formula & space group & method & remark & bulk modulus [GPa] \\
\hline
PtV3Hf2 & R-3m & PBEsol & - & 192 \\
ordered Ge0.5Si0.5O2 & Cmmm & PET-OMAD-S (machine-learned potential) & - & 258 \\
ordered Sc0.5In0.5N & P3m1 & PBEsol & - & 140 \\
Bi3Al3KCs2H3 & R3 & SevenNet-l3i5 (machine-learned potential) & - & 13 \\
PtIrW2 & Cmmm & PBEsol & - & 348 \\
Ti3C2N & I4/mmm & HSE06 & - & 291 \\
IrRh2Co & I-4m2 & PBEsol & - & 284 \\
CoFeMoSi & F-43m & BEEF-vdW & - & 231 \\
Cr2Ti2C3 & C2/m & MACE-MPA-0 (machine-learned potential) & - & 191 \\
InMg3Pt2 & Pn-3m & HSE06 & - & 81 \\
Cu2BaSi & R-3m & MACE-MPA-0 (machine-learned potential) & - & 56 \\
Th3S3H3IBr2 & Cm & HSE06+D3(BJ) & - & 41 \\
ZrNa2Li2S3Se & P1 & PET-OMat-S (machine-learned potential) & - & 12 \\
InIr2Sc & Fm-3m & PET-OMAD-S (machine-learned potential) & - & 186 \\
Sr3AlPO3 & P63/mmc & PBEsol & - & 48 \\
ScRuRhGa & F-43m & LDA & - & 201 \\
CrSbF6 & R-3 & PBEsol & - & 13 \\
Fe3Si4 & I4/mmm & PET-OMat-S (machine-learned potential) & - & 182 \\
InPt7 & Fm-3m & PET-MAD-S 1.6 (machine-learned potential) & - & 206 \\
Sr5N2S2 & C2/m & SevenNet-0+D3(BJ) (machine-learned potential) & - & 42 \\
HfSiGe2O8 & C2/m & PBEsol & - & 236 \\
ordered AlAs0.75Sb0.25 & P3m1 & PBEsol & - & 66 \\
Al2CuRh2 & P3m1 & PET-OMat-S (machine-learned potential) & - & 144 \\
IrNbSi & F-43m & LDA & - & 227 \\
ordered InAs0.2Sb0.8 & R3m & PET-OMAD-S (machine-learned potential) & - & 43 \\
BiMgRb & P4/nmm & LDA & - & 23 \\
TlBaSe6I & P-6m2 & PBEsol & - & 22 \\
Al2AgO3Cl & Cm & PBEsol & - & 71 \\
Al7Ru & P4/mmm & PBEsol & - & 112 \\
TiHfSe2Te2 & P-3m1 & rVV10 & - & 34 \\
InCu4La & Cmmm & PBEsol & - & 103 \\
Al4BaGe2Si & P4/mmm & SevenNet-l3i5 (machine-learned potential) & doubtful: it relaxed to a cell whose proportions differ from the given one's by over 8% & 37 \\